r²SCAN+SOC gives Ca₂Bi₂O₇ (space group Imma) a VB spin splitting of 0.00 meV, a valence-band spin-splitting constant of 0.00 eV Å, a spin-splitting energy ΔE (CB) of 0.00 meV and a spin-splitting strength α in the conduction band of 0.00 eV Å.